DFT results

α-cristobalite SiO2(101) with 4.9 single silanols per nm², reaction La-O-H* + Hf(NMe2)4 → La-O-Hf(NMe2)3* + HNMe2 (next cycle's ligand exchange; following O-H* + LaCp3 → O-La(C5H5)2* + CpH and then O-La(C5H5)2* + H2O → O-La(C5H5)(OH)* + CpH and then O-La(C5H5)(OH)* + H2O → O-La(OH)2* + CpH; the grafted La is bonded to two O and two OH of the surface), 1.63 nm² cell by r²SCAN+rVV10 -> Hf-O internuclear distance across the new bond in the optimized product structure 1.88 Å
hydroxylated ZrO2 (monoclinic) (-111), 4.5 bridging OH/nm^2, reaction O-Hf(C5H5)(NMe2)2* + H2O → O-Hf(C5H5)(NMe2)(OH)* + HNMe2 (co-reactant's ligand exchange; following O-H* + HfCp(NMe2)3 → O-Hf(C5H5)(NMe2)2* + HNMe2; the grafted Hf is bonded to two O of the surface), 1.33 nm² cell by r²SCAN+rVV10 -> Hf-O internuclear distance across the new bond in the optimized product structure 2.11 Å
TiN(111) terminated by a full O overlayer where the next N plane would sit, with one H per three O, reaction O-H* + HfCpCl3 → O-HfCl3* + CpH (HfCpCl3 = trichloro(cyclopentadienyl)hafnium), 0.93 nm² cell by r²SCAN+rVV10 -> length of the Hf-O bond created by the reaction, measured in the product 2.18 Å
amorphous HfO2 film surface with an areal OH density of 6.7/nm², reaction O-H* + HfCp2Me2 → O-Hf(C5H5)Me2* + CpH (HfCp2Me2 = bis(cyclopentadienyl)dimethylhafnium), 1.19 nm² cell by r²SCAN+rVV10 (remark: one patch of a glass that a learned potential made) -> length of the Hf-O bond created by the reaction, measured in the product 1.91 Å
a-WO3 surface (4.1 OH nm⁻²) representing the native oxide of tungsten, reaction Hf(NMe2)4 → Hf(NMe2)3* + NMe2* (Hf(NMe2)4 = tetrakis(dimethylamido)hafnium), 1.46 nm² cell by r²SCAN+rVV10 (remark: one patch of a glass that a learned potential made) -> length of the Hf-O bond created by the reaction, measured in the product 2.09 Å, length of the N-W bond created by the reaction, measured in the product 1.95 Å
amorphous Al2O3 with 7.2 OH per nm², reaction O-H* + Hf(MeCp)2Me2 → O-Hf(MeCp)Me2* + MeCpH (Hf(MeCp)2Me2 = dimethylbis(methylcyclopentadienyl)hafnium), 2.22 nm² cell by r²SCAN+rVV10 (remark: one patch of a glass that a learned potential made; the slab has a lower form) -> length of the Hf-O bond created by the reaction, measured in the product 1.88 Å
amorphous TiO2 film surface with an areal OH density of 4.1/nm², reaction O-H* + HfCp2Me2 → O-Hf(C5H5)2Me* + CH4 (HfCp2Me2 = bis(cyclopentadienyl)dimethylhafnium), 1.46 nm² cell by r²SCAN+rVV10 (remark: one patch of a glass that a learned potential made) -> length of the Hf-O bond created by the reaction, measured in the product 1.99 Å
Cu2O(100) with 5.6 bridging OH per nm² (a model of copper's native oxide), reaction HfCl4 → HfCl3* + Cl* (with one of the surface's OH pulled off it and onto the Hf), 1.43 nm² cell by r²SCAN+rVV10 -> length of the Hf-O bond created by the reaction, measured in the product 1.91 Å, length of the Cl-Cu bond created by the reaction, measured in the product 2.17 Å